## ordered In0.5Ga0.5N in R3m
PBEsol results
bulk modulus B: 155 GPa

## YRh3C in Pm-3m
PBEsol results
softest optical mode frequency at q = 0 (negative if unstable): 119.5 cm^-1